DFT-r2SCAN run on 4H-SiC (P63mc), B on Si's site next to B on Si's site, in its lowest form at each charge (remark: the pair may not be bound; not checked against measurements) finished: lowest principal value of the elastic dipole (positive if it expands the crystal) (charge -2, Fermi level at the valence band top) = -20.2 eV, middle principal value of the elastic dipole (positive if it expands the crystal) (charge -2, Fermi level at the valence band top) = -19.7 eV, highest principal value of the elastic dipole (positive if it expands the crystal) (charge -2, Fermi level at the valence band top) = -11.0 eV